DFT results

| compound | system | functional | remark | stable charge state across the In₀.₅Ga₀.₅As band gap [e] |
|---|---|---|---|---|
| Cl added to a Ga dangling bond backed by two As and one O, near the interface between Al₂O₃ and the cation-terminated (001) face of In₀.₅Ga₀.₅As | depth 0.3 Å in In₀.₅Ga₀.₅As from interface 2, between its lower cation-terminated (001) face and Al₂O₃ | TASK | one site in one model; shallow levels aren't counted; a lower structure may be missing; the passivant also bonds to other atoms | 0.00 |